First-principles data

In₄GaP₅ (Imm2, No. 44), -3.6% uniaxial strain along [001] by r2SCAN meta-GGA => longest P–X distance (X = first-shell neighbor) 2.552 Å, mean transverse strain ε_trans 1.295 %
Al₅PAs₃Sb (Imm2, No. 44), -1.2% biaxial strain in the (001) plane by DFT (PBE) => longest P–X distance (X = first-shell neighbor) 2.420 Å, out-of-plane strain normal to (001) 1.143 %
Cd₂Ti₂P₃Cl₃ (C2/m, No. 12), at 6 GPa by PBE+D3(BJ) => longest P–X distance (X = first-shell neighbor) 2.622 Å, relative volume variation -10.99 %
In2Ga3AlP6 (Cm), -0.8% biaxial strain in the (100) plane by DFT (PBEsol) => longest P–X distance (X = first-shell neighbor) 2.520 Å, out-of-plane strain normal to (100) 0.538 %
BiAlPAs (Pmm2, No. 25), at 1 GPa by DFT (PBEsol) => longest P–X distance (X = first-shell neighbor) 2.357 Å, relative volume variation -1.692 %
orthorhombic WP, +2.25% biaxial strain in the (001) plane by DFT (PBE) => longest P–X distance (X = first-shell neighbor) 2.914 Å, out-of-plane strain normal to (001) -1.744 %
Ga₃AlP₄ (Amm2, No. 38), at 6 GPa by DFT (PBEsol) => longest P–X distance (X = first-shell neighbor) 2.314 Å, relative volume variation -5.960 %
TaNbAsP (Pmm2, No. 25) by DFT (PBEsol) => longest P–X distance (X = first-shell neighbor) 2.548 Å